Calculated properties

NaSrTiF6 (P212121) / r²SCAN+U / mean Bader charge (Na): 0.91 e / mean Bader charge (Sr): 1.75 e / mean Bader charge (Ti): 2.20 e / mean Bader charge (F): -0.81 e
GdNi2Sn2 (No. 129) / r2SCAN meta-GGA / mean Bader charge (Gd): 1.60 e / mean Bader charge (Ni): -0.65 e / mean Bader charge (Sn): -0.15 e
C10H8MnO6 (No. 15) / r²SCAN+rVV10 / mean Bader charge (Mn): 1.59 e / mean Bader charge (H): 0.07 e / mean Bader charge (C): 0.53 e / mean Bader charge (O): -1.24 e
ScCu2Sn2 (No. 139) / r2SCAN meta-GGA / mean Bader charge (Sc): 1.51 e / mean Bader charge (Cu): -0.18 e / mean Bader charge (Sn): -0.58 e
Tl2OsI2Br4 (No. 12) / r²SCAN+rVV10 / mean Bader charge (Tl): 0.68 e / mean Bader charge (Os): 0.96 e / mean Bader charge (I): -0.30 e / mean Bader charge (Br): -0.43 e
Na5Nb2F13 (No. 12) / r2SCAN meta-GGA / mean Bader charge (Na): 0.91 e / mean Bader charge (Nb): 2.72 e / mean Bader charge (F): -0.77 e
ScHfSi4 (No. 38) / r2SCAN meta-GGA / mean Bader charge (Sc): 1.46 e / mean Bader charge (Hf): 1.48 e / mean Bader charge (Si): -0.74 e
CsDyZnTe3 (No. 63) / r²SCAN+rVV10 / mean Bader charge (Cs): 0.78 e / mean Bader charge (Dy): 1.79 e / mean Bader charge (Zn): 0.53 e / mean Bader charge (Te): -1.03 e
TiFe6Al (No. 123) / r2SCAN meta-GGA / mean Bader charge (Ti): 1.24 e / mean Bader charge (Fe): -0.45 e / mean Bader charge (Al): 1.46 e
RbAlThTe4 (No. 11) / r²SCAN+rVV10 / mean Bader charge (Rb): 0.82 e / mean Bader charge (Al): 2.01 e / mean Bader charge (Th): 2.06 e / mean Bader charge (Te): -1.22 e
CoNi5Cu2 (I4/mmm) / r2SCAN meta-GGA / mean Bader charge (Co): 0.24 e / mean Bader charge (Ni): -0.05 e / mean Bader charge (Cu): 0.01 e
Sc2SeS (No. 194) / r2SCAN meta-GGA / mean Bader charge (Sc): 1.59 e / mean Bader charge (Se): -1.44 e / mean Bader charge (S): -1.75 e
AgAuCl2 (No. 12) / r²SCAN+rVV10 / mean Bader charge (Ag): 0.58 e / mean Bader charge (Au): 0.29 e / mean Bader charge (Cl): -0.43 e
Ba3PbTe4 (No. 47) / r²SCAN+rVV10 / mean Bader charge (Ba): 1.40 e / mean Bader charge (Pb): 0.83 e / mean Bader charge (Te): -1.26 e
Mn6NiRh5 (No. 71) / r2SCAN meta-GGA / mean Bader charge (Mn): 0.78 e / mean Bader charge (Ni): -0.38 e / mean Bader charge (Rh): -0.86 e
Ba2Zn4InSn3 (No. 115) / r2SCAN meta-GGA / mean Bader charge (Ba): 1.24 e / mean Bader charge (Zn): -0.13 e / mean Bader charge (In): -0.19 e / mean Bader charge (Sn): -0.59 e
HfZrRh2Cu2In2 (No. 115) / r2SCAN meta-GGA / mean Bader charge (Hf): 1.63 e / mean Bader charge (Zr): 1.59 e / mean Bader charge (Rh): -1.36 e / mean Bader charge (Cu): -0.45 e / mean Bader charge (In): 0.20 e
Nb6ZnIn (No. 65) / r2SCAN meta-GGA / mean Bader charge (Nb): 0.26 e / mean Bader charge (Zn): -0.72 e / mean Bader charge (In): -0.83 e
La6Pt13Al4 (No. 229) / r2SCAN meta-GGA / mean Bader charge (La): 1.60 e / mean Bader charge (Pt): -1.31 e / mean Bader charge (Al): 1.86 e
C5H5BrCuIN2 (No. 14) / r²SCAN+rVV10 / mean Bader charge (Cu): 0.46 e / mean Bader charge (C): 0.30 e / mean Bader charge (N): -1.29 e / mean Bader charge (H): 0.23 e / mean Bader charge (I): -0.46 e / mean Bader charge (Br): -0.08 e
La5Sn4 (No. 62) / r2SCAN meta-GGA / mean Bader charge (La): 1.37 e / mean Bader charge (Sn): -1.71 e
AuPaI6 (No. 2) / r²SCAN+rVV10 / mean Bader charge (Au): 0.00 e / mean Bader charge (Pa): 2.13 e / mean Bader charge (I): -0.35 e
BaIrGa (No. 129) / r²SCAN+rVV10 / mean Bader charge (Ba): 1.14 e / mean Bader charge (Ir): -1.01 e / mean Bader charge (Ga): -0.13 e
Ba2CeTaO6 (No. 12) / r²SCAN+U / mean Bader charge (Ba): 1.58 e / mean Bader charge (Ce): 2.08 e / mean Bader charge (Ta): 3.00 e / mean Bader charge (O): -1.37 e
La3Ti2N6 (No. 139) / r2SCAN meta-GGA / mean Bader charge (La): 1.91 e / mean Bader charge (Ti): 1.97 e / mean Bader charge (N): -1.61 e
C18H9BF10N2 (No. 2) / r²SCAN+rVV10 / mean Bader charge (C): 0.37 e / mean Bader charge (H): 0.09 e / mean Bader charge (B): 2.04 e / mean Bader charge (N): -1.41 e / mean Bader charge (F): -0.68 e
FeAl3Si2 (No. 60) / r2SCAN meta-GGA / mean Bader charge (Fe): -2.77 e / mean Bader charge (Al): 1.72 e / mean Bader charge (Si): -1.19 e
CuAg2Au9 (P4/mmm) / r2SCAN meta-GGA / mean Bader charge (Cu): 0.43 e / mean Bader charge (Ag): 0.29 e / mean Bader charge (Au): -0.11 e
Y2NiAlO6 (No. 14) / r²SCAN+U / mean Bader charge (Y): 2.24 e / mean Bader charge (Ni): 1.45 e / mean Bader charge (Al): 2.58 e / mean Bader charge (O): -1.42 e
Sc4Co3Pt (R-3m) / r2SCAN meta-GGA / mean Bader charge (Sc): 1.50 e / mean Bader charge (Co): -1.27 e / mean Bader charge (Pt): -2.19 e
PTe2O7 (Pca21) / r2SCAN meta-GGA / mean Bader charge (P): 3.86 e / mean Bader charge (Te): 2.70 e / mean Bader charge (O): -1.32 e
Sc2PO (No. 166) / r2SCAN meta-GGA / mean Bader charge (Sc): 1.68 e / mean Bader charge (P): -1.81 e / mean Bader charge (O): -1.54 e